[PBEsol] Hf-Zr-Ir compound Hf2ZrIr9 (No. 123), sodium substitutional on hafnium (NaHf), 1 in 4: energy of substitution = 5.6 eV
[DD-r2SCANH] NaInTiF6 (P312), O substituting for F, 1 in 18: calculated largest spacing between adjacent energy levels near the Fermi level = 4.337 eV, calculated E_LUMO − E_HOMO = 4.337 eV, total magnetic moment per cell = 1 μB, maximum local spin moment = 0.173 μB
[PBEsol] strontium copper oxide Sr2CuO3 (No. 71), magnesium substitutional on copper (MgCu), 1 in 5: DOS near EF (about ±0.4 eV) = 0.129 states/eV per atom
[r2SCAN] SrCaPI (R3m), Cd substituting for Ca, 1 in 7: lattice parameter along the a axis = 4.407 Å, c-axis length = 22.95 Å, mean dopant-site bond length (CN = 3) = 2.604 Å, change in average atomic volume = -0.434 %
[r2SCAN+SOC] Cu2HgSnSe3Te (No. 8), neutral tin vacancy (VSn), 32-atom cell, from the pure elements (remark: doubtful: it includes the strain energy of another functional's geometry): ΔEf = 2.4 eV
[PBEsol] vanadium palladium nickel germanide VPd2NiGe2 (No. 11), (100) slab, 18.6 Å film: E_surf = 1.1 J/m²
[r2SCAN] nickel germanide Ni2Ge (No. 194), iron substitutional on germanium (FeGe), 1 in 12: energy of substitution = 0.9 eV
[r2SCAN] Hf-Zn-Ga compound HfZn3Ga3 (No. 166), cadmium substitutional on gallium (CdGa), 1 in 12: energy of substitution = 0.8 eV
[HSE06] GeS, nitrogen substitutional on sulfur (NS) in a sheet, 3.7% N (remark: doubtful: a missing or small moment may come from starting with too little spin, or none): calculated largest spacing between adjacent energy levels near the Fermi level = 2.509 eV, calculated E_LUMO − E_HOMO = 0.000 eV
[PBEsol] LaTl5Te4 (C2/m), (010) surface, 4.6 Å film: electron affinity (EA) = 3.4 eV
[PBEsol+DMFT] HfTi2VSe8 (P2/m), sheet, 1 layer: highest long-lived on-site d-electron moment in the paramagnetic (PM) phase = 1.257 μB, maximum instantaneous local moment of a d shell = 2.037 μB, quasiparticle mass enhancement = 2.026
[PBEsol+DMFT] layered perovskite Sr2RuO4: highest long-lived on-site d-electron moment in the paramagnetic (PM) phase = 0.846 μB, maximum instantaneous local moment of a d shell = 1.734 μB